Relaxed structures from a DFT study of CH3C(O)CHCCCH adsorbed on Rh(100)

They can include metastable forms and reference structures, such as a clean host or a free molecule. Learned potentials proposed many of the starting structures, and made any amorphous part.

A slab (C6H5ORh80), relaxed in rev-vdW-DF2 with the first 48 atoms held:
92
Lattice="10.7803 0 0 0 10.7803 0 0 0 25" pbc="T T F"
Rh 0 0 6
Rh 2.695 0 6
Rh 5.39 0 6
Rh 8.085 0 6
Rh 0 2.695 6
Rh 2.695 2.695 6
Rh 5.39 2.695 6
Rh 8.085 2.695 6
Rh 0 5.39 6
Rh 2.695 5.39 6
Rh 5.39 5.39 6
Rh 8.085 5.39 6
Rh 0 8.085 6
Rh 2.695 8.085 6
Rh 5.39 8.085 6
Rh 8.085 8.085 6
Rh 1.347 1.347 7.906
Rh 4.043 1.347 7.906
Rh 6.738 1.347 7.906
Rh 9.433 1.347 7.906
Rh 1.347 4.043 7.906
Rh 4.043 4.043 7.906
Rh 6.738 4.043 7.906
Rh 9.433 4.043 7.906
Rh 1.347 6.738 7.906
Rh 4.043 6.738 7.906
Rh 6.738 6.738 7.906
Rh 9.433 6.738 7.906
Rh 1.347 9.433 7.906
Rh 4.043 9.433 7.906
Rh 6.738 9.433 7.906
Rh 9.433 9.433 7.906
Rh 0 0 9.811
Rh 2.695 0 9.811
Rh 5.39 0 9.811
Rh 8.085 0 9.811
Rh 0 2.695 9.811
Rh 2.695 2.695 9.811
Rh 5.39 2.695 9.811
Rh 8.085 2.695 9.811
Rh 0 5.39 9.811
Rh 2.695 5.39 9.811
Rh 5.39 5.39 9.811
Rh 8.085 5.39 9.811
Rh 0 8.085 9.811
Rh 2.695 8.085 9.811
Rh 5.39 8.085 9.811
Rh 8.085 8.085 9.811
Rh 4.034 1.349 11.737
Rh 6.714 1.343 11.738
Rh 9.423 1.347 11.729
Rh 1.345 1.35 11.731
Rh 1.343 4.045 11.723
Rh 4.044 4.046 11.723
Rh 6.727 4.022 11.746
Rh 9.419 4.033 11.743
Rh 1.338 6.74 11.726
Rh 6.742 6.73 11.725
Rh 9.434 6.728 11.736
Rh 4.043 6.753 11.72
Rh 1.355 9.431 11.72
Rh 6.747 9.429 11.721
Rh 9.438 9.425 11.723
Rh 4.07 9.454 11.749
Rh 2.671 2.721 13.549
Rh 2.69 5.406 13.543
Rh 5.381 5.427 13.545
Rh 2.698 8.089 13.547
Rh 8.086 8.062 13.543
Rh 2.684 10.77 13.546
Rh 0 2.692 13.635
Rh 5.334 2.773 13.598
Rh 0.005 5.379 13.553
Rh 8.078 5.379 13.555
Rh 0.009 8.092 13.551
Rh 5.395 8.09 13.555
Rh 8.09 10.705 13.615
Rh 0.029 10.775 13.627
Rh 8.007 2.708 13.725
Rh 5.342 10.766 13.72
C 8.927 1.288 15.043
C 10.315 1.338 15.121
C 7.575 1.309 15.168
O 4.812 2.265 15.48
C 6.474 0.526 15.645
C 5.103 0.989 15.707
H 3.099 0.319 16.102
H 0.082 1.363 16.072
H 6.723 10.429 16.25
C 4.104 0.25 16.56
H 4.367 9.971 16.68
H 4.05 0.731 17.552

A slab (C6H5ORh80), relaxed in rev-vdW-DF2 with the first 48 atoms held:
92
Lattice="10.7803 0 0 0 10.7803 0 0 0 25" pbc="T T F"
Rh 0 0 6
Rh 2.695 0 6
Rh 5.39 0 6
Rh 8.085 0 6
Rh 0 2.695 6
Rh 2.695 2.695 6
Rh 5.39 2.695 6
Rh 8.085 2.695 6
Rh 0 5.39 6
Rh 2.695 5.39 6
Rh 5.39 5.39 6
Rh 8.085 5.39 6
Rh 0 8.085 6
Rh 2.695 8.085 6
Rh 5.39 8.085 6
Rh 8.085 8.085 6
Rh 1.347 1.347 7.906
Rh 4.043 1.347 7.906
Rh 6.738 1.347 7.906
Rh 9.433 1.347 7.906
Rh 1.347 4.043 7.906
Rh 4.043 4.043 7.906
Rh 6.738 4.043 7.906
Rh 9.433 4.043 7.906
Rh 1.347 6.738 7.906
Rh 4.043 6.738 7.906
Rh 6.738 6.738 7.906
Rh 9.433 6.738 7.906
Rh 1.347 9.433 7.906
Rh 4.043 9.433 7.906
Rh 6.738 9.433 7.906
Rh 9.433 9.433 7.906
Rh 0 0 9.811
Rh 2.695 0 9.811
Rh 5.39 0 9.811
Rh 8.085 0 9.811
Rh 0 2.695 9.811
Rh 2.695 2.695 9.811
Rh 5.39 2.695 9.811
Rh 8.085 2.695 9.811
Rh 0 5.39 9.811
Rh 2.695 5.39 9.811
Rh 5.39 5.39 9.811
Rh 8.085 5.39 9.811
Rh 0 8.085 9.811
Rh 2.695 8.085 9.811
Rh 5.39 8.085 9.811
Rh 8.085 8.085 9.811
Rh 1.349 1.342 11.737
Rh 6.739 1.348 11.726
Rh 4.045 1.357 11.731
Rh 9.434 1.351 11.739
Rh 1.341 4.029 11.732
Rh 4.043 4.037 11.731
Rh 6.74 4.035 11.724
Rh 9.431 4.055 11.73
Rh 1.343 6.746 11.735
Rh 4.047 6.732 11.717
Rh 9.433 6.746 11.741
Rh 6.755 6.752 11.739
Rh 1.341 9.426 11.735
Rh 4.047 9.435 11.714
Rh 6.745 9.432 11.726
Rh 9.429 9.427 11.741
Rh 5.383 0 13.548
Rh 0.016 5.398 13.533
Rh 2.701 5.391 13.55
Rh 5.386 5.391 13.548
Rh 8.069 5.407 13.535
Rh 2.735 8.082 13.546
Rh 5.374 8.083 13.546
Rh 2.741 10.778 13.544
Rh 2.688 2.698 13.557
Rh 5.397 2.699 13.552
Rh 7.991 8.104 13.62
Rh 0.129 10.76 13.628
Rh 8.002 10.766 13.616
Rh 0.008 2.755 13.708
Rh 8.056 2.753 13.699
Rh 0.091 8.069 13.659
C 9.371 0.336 15.037
C 9.384 1.738 15.007
O 9.366 8.06 15.245
C 9.421 3.065 15.252
C 10.341 8.825 15.719
C 10.341 10.279 15.675
H 9.402 3.725 16.118
H 0.272 10.75 16.365
H 0.595 7.103 16.496
C 0.452 8.163 16.742
H 1.431 8.658 16.788
H 10.756 8.229 17.737

A slab (C6H5ORh80), relaxed in rev-vdW-DF2 with the first 48 atoms held:
92
Lattice="10.7803 0 0 0 10.7803 0 0 0 25" pbc="T T F"
Rh 0 0 6
Rh 2.695 0 6
Rh 5.39 0 6
Rh 8.085 0 6
Rh 0 2.695 6
Rh 2.695 2.695 6
Rh 5.39 2.695 6
Rh 8.085 2.695 6
Rh 0 5.39 6
Rh 2.695 5.39 6
Rh 5.39 5.39 6
Rh 8.085 5.39 6
Rh 0 8.085 6
Rh 2.695 8.085 6
Rh 5.39 8.085 6
Rh 8.085 8.085 6
Rh 1.347 1.347 7.906
Rh 4.043 1.347 7.906
Rh 6.738 1.347 7.906
Rh 9.433 1.347 7.906
Rh 1.347 4.043 7.906
Rh 4.043 4.043 7.906
Rh 6.738 4.043 7.906
Rh 9.433 4.043 7.906
Rh 1.347 6.738 7.906
Rh 4.043 6.738 7.906
Rh 6.738 6.738 7.906
Rh 9.433 6.738 7.906
Rh 1.347 9.433 7.906
Rh 4.043 9.433 7.906
Rh 6.738 9.433 7.906
Rh 9.433 9.433 7.906
Rh 0 0 9.811
Rh 2.695 0 9.811
Rh 5.39 0 9.811
Rh 8.085 0 9.811
Rh 0 2.695 9.811
Rh 2.695 2.695 9.811
Rh 5.39 2.695 9.811
Rh 8.085 2.695 9.811
Rh 0 5.39 9.811
Rh 2.695 5.39 9.811
Rh 5.39 5.39 9.811
Rh 8.085 5.39 9.811
Rh 0 8.085 9.811
Rh 2.695 8.085 9.811
Rh 5.39 8.085 9.811
Rh 8.085 8.085 9.811
Rh 1.349 1.336 11.738
Rh 4.043 1.344 11.731
Rh 9.445 1.339 11.745
Rh 6.738 1.353 11.72
Rh 1.349 4.029 11.734
Rh 4.035 4.056 11.736
Rh 6.738 4.051 11.733
Rh 9.441 4.054 11.734
Rh 1.346 6.73 11.732
Rh 4.042 6.738 11.739
Rh 6.736 6.729 11.731
Rh 9.432 6.738 11.726
Rh 1.346 9.435 11.729
Rh 4.05 9.429 11.722
Rh 6.744 9.432 11.717
Rh 9.441 9.445 11.737
Rh 5.398 0.005 13.548
Rh 2.705 2.671 13.544
Rh 8.079 2.698 13.55
Rh 10.768 2.687 13.544
Rh 5.428 8.092 13.544
Rh 8.075 8.09 13.547
Rh 8.056 0.008 13.552
Rh 10.745 0 13.631
Rh 5.388 2.69 13.55
Rh 5.385 5.387 13.559
Rh 8.095 5.392 13.555
Rh 2.806 8.104 13.604
Rh 10.692 8.095 13.611
Rh 2.69 10.756 13.621
Rh 2.712 5.326 13.706
Rh 10.768 5.349 13.704
C 1.348 6.425 15.019
C 1.296 7.818 15.041
C 1.348 5.096 15.264
O 0.616 10.638 15.52
C 2.185 8.793 15.599
C 1.882 10.239 15.643
H 1.323 4.446 16.136
H 2.633 1.363 16.33
H 2.979 8.459 16.28
H 3.771 0.004 16.576
C 2.712 0.297 16.592
H 2.321 0.168 17.618

A slab (C6H5ORh80), relaxed in rev-vdW-DF2 with the first 48 atoms held:
92
Lattice="10.7803 0 0 0 10.7803 0 0 0 25" pbc="T T F"
Rh 0 0 6
Rh 2.695 0 6
Rh 5.39 0 6
Rh 8.085 0 6
Rh 0 2.695 6
Rh 2.695 2.695 6
Rh 5.39 2.695 6
Rh 8.085 2.695 6
Rh 0 5.39 6
Rh 2.695 5.39 6
Rh 5.39 5.39 6
Rh 8.085 5.39 6
Rh 0 8.085 6
Rh 2.695 8.085 6
Rh 5.39 8.085 6
Rh 8.085 8.085 6
Rh 1.347 1.347 7.906
Rh 4.043 1.347 7.906
Rh 6.738 1.347 7.906
Rh 9.433 1.347 7.906
Rh 1.347 4.043 7.906
Rh 4.043 4.043 7.906
Rh 6.738 4.043 7.906
Rh 9.433 4.043 7.906
Rh 1.347 6.738 7.906
Rh 4.043 6.738 7.906
Rh 6.738 6.738 7.906
Rh 9.433 6.738 7.906
Rh 1.347 9.433 7.906
Rh 4.043 9.433 7.906
Rh 6.738 9.433 7.906
Rh 9.433 9.433 7.906
Rh 0 0 9.811
Rh 2.695 0 9.811
Rh 5.39 0 9.811
Rh 8.085 0 9.811
Rh 0 2.695 9.811
Rh 2.695 2.695 9.811
Rh 5.39 2.695 9.811
Rh 8.085 2.695 9.811
Rh 0 5.39 9.811
Rh 2.695 5.39 9.811
Rh 5.39 5.39 9.811
Rh 8.085 5.39 9.811
Rh 0 8.085 9.811
Rh 2.695 8.085 9.811
Rh 5.39 8.085 9.811
Rh 8.085 8.085 9.811
Rh 1.363 1.347 11.719
Rh 4.064 1.32 11.749
Rh 9.436 1.346 11.723
Rh 6.74 1.356 11.737
Rh 4.041 4.036 11.72
Rh 6.74 4.046 11.731
Rh 9.435 4.047 11.723
Rh 1.35 4.052 11.726
Rh 1.338 6.736 11.736
Rh 4.035 6.733 11.723
Rh 6.737 6.748 11.729
Rh 9.423 6.752 11.743
Rh 1.34 9.428 11.725
Rh 4.039 9.424 11.721
Rh 9.412 9.443 11.746
Rh 6.734 9.456 11.738
Rh 0.037 0.009 13.545
Rh 0.016 2.7 13.543
Rh 2.699 2.692 13.547
Rh 5.379 2.707 13.546
Rh 8.111 2.719 13.549
Rh 2.672 8.084 13.543
Rh 8.164 0.056 13.598
Rh 2.702 5.382 13.551
Rh 5.385 5.362 13.627
Rh 8.082 5.391 13.636
Rh 10.769 5.385 13.553
Rh 5.315 8.081 13.616
Rh 10.769 8.092 13.555
Rh 2.7 10.775 13.555
Rh 5.375 0.048 13.72
Rh 8.098 8.164 13.725
C 6.678 7.246 15.043
C 6.728 5.858 15.121
C 6.699 8.598 15.168
O 7.654 0.583 15.479
C 5.917 9.699 15.645
C 6.379 0.29 15.706
H 5.699 2.294 16.095
H 6.753 5.311 16.072
H 5.04 9.449 16.251
C 5.638 1.29 16.557
H 4.58 1.023 16.681
H 6.123 1.352 17.547

A slab (C6H5ORh80), relaxed in rev-vdW-DF2 with the first 48 atoms held:
92
Lattice="10.7803 0 0 0 10.7803 0 0 0 25" pbc="T T F"
Rh 0 0 6
Rh 2.695 0 6
Rh 5.39 0 6
Rh 8.085 0 6
Rh 0 2.695 6
Rh 2.695 2.695 6
Rh 5.39 2.695 6
Rh 8.085 2.695 6
Rh 0 5.39 6
Rh 2.695 5.39 6
Rh 5.39 5.39 6
Rh 8.085 5.39 6
Rh 0 8.085 6
Rh 2.695 8.085 6
Rh 5.39 8.085 6
Rh 8.085 8.085 6
Rh 1.347 1.347 7.906
Rh 4.043 1.347 7.906
Rh 6.738 1.347 7.906
Rh 9.433 1.347 7.906
Rh 1.347 4.043 7.906
Rh 4.043 4.043 7.906
Rh 6.738 4.043 7.906
Rh 9.433 4.043 7.906
Rh 1.347 6.738 7.906
Rh 4.043 6.738 7.906
Rh 6.738 6.738 7.906
Rh 9.433 6.738 7.906
Rh 1.347 9.433 7.906
Rh 4.043 9.433 7.906
Rh 6.738 9.433 7.906
Rh 9.433 9.433 7.906
Rh 0 0 9.811
Rh 2.695 0 9.811
Rh 5.39 0 9.811
Rh 8.085 0 9.811
Rh 0 2.695 9.811
Rh 2.695 2.695 9.811
Rh 5.39 2.695 9.811
Rh 8.085 2.695 9.811
Rh 0 5.39 9.811
Rh 2.695 5.39 9.811
Rh 5.39 5.39 9.811
Rh 8.085 5.39 9.811
Rh 0 8.085 9.811
Rh 2.695 8.085 9.811
Rh 5.39 8.085 9.811
Rh 8.085 8.085 9.811
Rh 1.341 1.346 11.729
Rh 6.742 1.35 11.735
Rh 4.044 1.355 11.716
Rh 1.347 4.043 11.719
Rh 4.051 4.043 11.727
Rh 6.74 4.043 11.739
Rh 9.425 4.043 11.737
Rh 1.341 6.739 11.729
Rh 4.044 6.73 11.716
Rh 6.742 6.736 11.736
Rh 1.357 9.433 11.731
Rh 4.04 9.433 11.72
Rh 6.74 9.433 11.731
Rh 9.444 9.433 11.727
Rh 9.434 1.328 11.752
Rh 9.434 6.757 11.752
Rh 2.709 0.023 13.529
Rh 2.709 8.062 13.529
Rh 5.353 0.023 13.622
Rh 0.028 0.061 13.598
Rh 0.003 2.714 13.553
Rh 2.696 2.702 13.55
Rh 5.383 2.693 13.551
Rh 8.084 2.692 13.56
Rh 0.003 5.371 13.553
Rh 2.696 5.383 13.55
Rh 5.383 5.392 13.551
Rh 8.084 5.393 13.56
Rh 0.028 8.025 13.599
Rh 5.353 8.062 13.622
Rh 8.119 0.002 13.687
Rh 8.119 8.083 13.688
C 7.048 9.433 15.006
C 5.664 9.433 15.11
O 0.457 9.433 15.172
C 8.375 9.433 15.292
H 5.103 9.433 16.052
C 10.594 9.438 16.344
C 9.226 9.437 16.43
H 8.761 9.442 17.419
H 1.381 8.562 17.496
C 0.725 9.447 17.527
H 1.378 10.334 17.483
H 0.168 9.453 18.471
